Calculated properties

cubic Y2O3, substitutional nitrogen impurity at the oxygen site next to a substitutional aluminum impurity at the yttrium site (N_O–Al_Y) | DFT-r2SCAN | lowest energy found relative to the nearest pair (charge -1, 4.97 Å apart): 0.19 eV | lowest energy found relative to the nearest pair (charge -1, 5.23 Å apart): 0.30 eV
Ti2AlN (P63/mmc), dilute Mo solute | DFT-r2SCAN (remark: it replaces Al) | heat of solution at saturation: 0.51 eV | change of volume: -0.3 Å³ per solute atom
orpiment (As2S3) (P21/c, no. 14), arsenic interstitial (As_i) | r2SCAN+rVV10 with HSE06 band edges (remark: further charges may be stable; From another starting structure this defect rearranged the whole cell, so a lower form exists, its energies are upper limits, and its levels may be wrong) | transition level above valence band (+3/+2): 0.62 eV | transition level below conduction band (+3/+2): 2.10 eV | transition level above valence band (+2/+1): 0.82 eV | transition level below conduction band (+2/+1): 1.90 eV | transition level above valence band (+1/0): 2.53 eV | transition level below conduction band (+1/0): 0.19 eV
BiOCl (P4/nmm, no. 129) | r2SCAN+rVV10 | layer electron affinity: 4.52 eV | layer thickness between outermost nuclei: 5.31 Å | layer strain when freed: -0.9 % | layer spacing in the crystal: 7.38 Å | shortest contact between layers: 3.52 Å
Sr2V0.75Cr0.25O4 (I4/mmm, no. 139), random substitutional alloy | r2SCAN+U | mixing energy: -24.0 meV/atom | interaction parameter: -0.897 eV per shared site | net spin moment: 0.00 μB/atom | density: 5.21 g/cm³ | volume above Vegard's law: -0.3 %
Ta9VO25 (I-4), neutral V vacancy, V-rich | DFT-r2SCAN | unrelaxed formation energy: 17.13 eV | change of net moment: 1 μB
monazite-type SrSeO4, interstitial lithium atom (Li_i), assuming phase equilibrium with the bulk decomposition products | r2SCAN with HSE06 band edges (remark: further charges may be stable) | formation energy with Fermi level in mid gap: 0.16 eV
SrCaO2 (I41/amd, no. 141), substitutional nitrogen impurity at the oxygen site (N_O) | r2SCAN with HSE06 band edges | unpaired electrons (charge +3): 0.00 | unpaired electrons (charge +2): 1 | unpaired electrons (charge +1): 2 | unpaired electrons (charge 0): 1 | unpaired electrons (charge -1): 0.00
SrZnO2 (Pnma, no. 62), neutral missing strontium atom (V_Sr), Sr-rich growth conditions | DFT-r2SCAN | formation energy: 8.02 eV
InAl4Sb5 (Imm2, no. 44), antisite antimony on the indium sublattice (Sb_In) | r2SCAN+rVV10 with HSE06 band edges | transition level above valence band (-1/-2): 1.47 eV | transition level below conduction band (-1/-2): 0.13 eV
C14 ZrAl2 (P63/mmc), (10-11) surface, ending in 2 Al over Al | DFT-r2SCAN | work function: 4.43 eV
Ba7Nb(BO3)6 (3-2-12) surface (R-3, no. 148), terminated by O over 2 O, from the bulk band edges | DFT-r2SCAN | electron affinity: 1.87 eV
Ta4Co5As5 (I-4, no. 82), interstitial hydrogen atom (H_i), at the defect's most favorable μ limit | r2SCAN with HSE06 band edges | formation energy with Fermi level at valence band top (charge +1): 0.10 eV | formation energy with Fermi level at valence band top (charge -1): 3.35 eV
monoclinic TiO | DFT-r2SCAN | calculated band gap: 0.00 eV
antifluorite Li2O, substitutional sulfur impurity at the oxygen site (S_O) | r2SCAN with HSE06 band edges | emission width at 300 K (electron capture at charge +1): 0.65 eV
Sn2OF2 (C2/m), (110) surface, ending in F over Sn, from the bulk band edges | DFT-HSE06 | ionization potential: 5.64 eV